FeNi2Pt3 (P-1) was studied in GGA-PBEsol, where its density of electronic states g(E) within roughly 0.4 eV on either side of the Fermi level equals 1.103 states/eV per atom, its spin polarization ratio near the Fermi energy equals -36.92 % and its maximum site-projected spin moment equals 3.045 μB.
Ca2MgO8V2 (R-3m) was studied in HLE17, where its median ħω of optical transitions equals 6.878 eV.